DFT results

CoCsNi2O6 [P-31m], temperature: 600, bands: hse06, carriers: electrons, doping: 19 | AMSET without the carriers' screening of phonons (r²SCAN's bands fitted to HSE06's, with spin-orbit coupling) | Seebeck coefficient with 10¹⁹ electrons per cm³ at 600 K by AMSET: -565 μV/K | peak power factor with electrons at 600 K by AMSET: 3.1 μW/(cm K²) | peak power factor with electrons at 600 K by AMSET along the best axis: 3.4 μW/(cm K²) | ratio of the best axis's peak power factor with electrons at 600 K by AMSET to the worst axis's at that doping: 1.2 | peak figure of merit with electrons at 600 K for an assumed lattice: 0.18
ordered Cs0.5K0.5InSb4 [P2], temperature: 600, bands: hse06, carriers: electrons, doping: 19 | AMSET without the carriers' screening of phonons (r²SCAN's bands fitted to HSE06's, with spin-orbit coupling) | Seebeck coefficient with 10¹⁹ electrons per cm³ at 600 K by AMSET: -482 μV/K
Au3Cu3Ta2Te8 [R3m], temperature: 600, bands: hse06, carriers: electrons, doping: 19 | AMSET without the carriers' screening of phonons (r²SCAN's bands fitted to HSE06's, with spin-orbit coupling) | Seebeck coefficient with 10¹⁹ electrons per cm³ at 600 K by AMSET: -499 μV/K
SrNiO3 (strontium nickelate) [C2/m], temperature: 600, bands: hse06, carriers: electrons, doping: 19 | AMSET without the carriers' screening of phonons (r²SCAN's bands fitted to HSE06's, with spin-orbit coupling) | Seebeck coefficient with 10¹⁹ electrons per cm³ at 600 K by AMSET: -522 μV/K | peak power factor with electrons at 600 K by AMSET: 3.9 μW/(cm K²) | peak power factor with electrons at 600 K by AMSET along the best axis: 5.9 μW/(cm K²) | ratio of the best axis's peak power factor with electrons at 600 K by AMSET to the worst axis's at that doping: 7.1 | peak figure of merit with electrons at 600 K for an assumed lattice: 0.22
InSbSe [Pm] | AMSET without the carriers' screening of phonons (r²SCAN's bands fitted to HSE06's, with spin-orbit coupling) | Seebeck coefficient with 10¹⁹ electrons per cm³ at 600 K by AMSET: -278 μV/K | rate at which polar phonons scatter electrons in the pure crystal at 600 K: 71.1 per ps | share of polar phonons in the pure crystal's scattering of electrons at 600 K: 90 % | conductivity with 10¹⁹ electrons per cm³ at 600 K by AMSET: 77 S/cm
Rh2Se4Zn [Fd-3m], temperature: 600, bands: hse06, carriers: electrons, doping: 19 | AMSET without the carriers' screening of phonons (r²SCAN's bands fitted to HSE06's, with spin-orbit coupling) | Seebeck coefficient with 10¹⁹ electrons per cm³ at 600 K by AMSET: -444 μV/K
ordered In0.5Ga0.5Te [R3m], temperature: 600, bands: hse06, carriers: electrons, doping: 19 | AMSET without the carriers' screening of phonons (r²SCAN's bands fitted to HSE06's, with spin-orbit coupling) | Seebeck coefficient with 10¹⁹ electrons per cm³ at 600 K by AMSET: -321 μV/K | peak power factor with electrons at 600 K by AMSET: 25.4 μW/(cm K²) | peak power factor with electrons at 600 K by AMSET along the best axis: 26.0 μW/(cm K²) | ratio of the best axis's peak power factor with electrons at 600 K by AMSET to the worst axis's at that doping: 1.1 | peak figure of merit with electrons at 600 K for an assumed lattice: 0.92
KTlIn2TeSe3 [C2], temperature: 600, bands: hse06, carriers: electrons, doping: 19 | AMSET without the carriers' screening of phonons (r²SCAN's bands fitted to HSE06's, with spin-orbit coupling) | Seebeck coefficient with 10¹⁹ electrons per cm³ at 600 K by AMSET: -378 μV/K | peak power factor with electrons at 600 K by AMSET: 10.3 μW/(cm K²) | peak power factor with electrons at 600 K by AMSET along the best axis: 16.8 μW/(cm K²) | ratio of the best axis's peak power factor with electrons at 600 K by AMSET to the worst axis's at that doping: 2.4 | peak figure of merit with electrons at 600 K for an assumed lattice: 0.41
CsAu (caesium auride) [Fm-3m], temperature: 600, bands: hse06, carriers: electrons, doping: 19 | AMSET without the carriers' screening of phonons (r²SCAN's bands fitted to HSE06's, with spin-orbit coupling) | Seebeck coefficient with 10¹⁹ electrons per cm³ at 600 K by AMSET: -383 μV/K | peak power factor with electrons at 600 K by AMSET: 8.2 μW/(cm K²) | peak power factor with electrons at 600 K by AMSET along the best axis: 8.2 μW/(cm K²) | ratio of the best axis's peak power factor with electrons at 600 K by AMSET to the worst axis's at that doping: 1.0 | peak figure of merit with electrons at 600 K for an assumed lattice: 0.37
Sr4PtAs2 [I-42d], temperature: 600, bands: hse06, carriers: electrons, doping: 19 | AMSET without the carriers' screening of phonons (r²SCAN's bands fitted to HSE06's, with spin-orbit coupling) | Seebeck coefficient with 10¹⁹ electrons per cm³ at 600 K by AMSET: -500 μV/K | peak power factor with electrons at 600 K by AMSET: 11.9 μW/(cm K²) | peak power factor with electrons at 600 K by AMSET along the best axis: 27.1 μW/(cm K²) | ratio of the best axis's peak power factor with electrons at 600 K by AMSET to the worst axis's at that doping: 6.4 | peak figure of merit with electrons at 600 K for an assumed lattice: 0.60
HfPbSe3 [Pnma], temperature: 600, bands: hse06, carriers: electrons, doping: 19 | AMSET without the carriers' screening of phonons (r²SCAN's bands fitted to HSE06's, with spin-orbit coupling) | Seebeck coefficient with 10¹⁹ electrons per cm³ at 600 K by AMSET: -483 μV/K | peak power factor with electrons at 600 K by AMSET: 13.3 μW/(cm K²) | peak power factor with electrons at 600 K by AMSET along the best axis: 29.7 μW/(cm K²) | ratio of the best axis's peak power factor with electrons at 600 K by AMSET to the worst axis's at that doping: 189.9 | peak figure of merit with electrons at 600 K for an assumed lattice: 0.58
InGaTeSe [R3m], temperature: 600, bands: hse06, carriers: electrons, doping: 19 | AMSET without the carriers' screening of phonons (r²SCAN's bands fitted to HSE06's, with spin-orbit coupling) | Seebeck coefficient with 10¹⁹ electrons per cm³ at 600 K by AMSET: -332 μV/K | peak power factor with electrons at 600 K by AMSET: 24.6 μW/(cm K²) | peak power factor with electrons at 600 K by AMSET along the best axis: 25.1 μW/(cm K²) | ratio of the best axis's peak power factor with electrons at 600 K by AMSET to the worst axis's at that doping: 1.0 | peak figure of merit with electrons at 600 K for an assumed lattice: 0.91
Bi4Pb7Se2Te11 [C2/m] | AMSET without the carriers' screening of phonons (r²SCAN's bands fitted to HSE06's, with spin-orbit coupling) | Seebeck coefficient with 10¹⁹ electrons per cm³ at 600 K by AMSET: -188 μV/K | rate at which polar phonons scatter electrons in the pure crystal at 600 K: 93.5 per ps | share of polar phonons in the pure crystal's scattering of electrons at 600 K: 91 %